Calculated properties

r2SCAN gives Al2SnI4Br2 [P1] (remark: doubtful: it includes the strain energy of another functional's geometry) an alloy formation enthalpy from the R3 parent compounds Al2SnI6 and Al2SnBr6 of -1.549 meV per atom.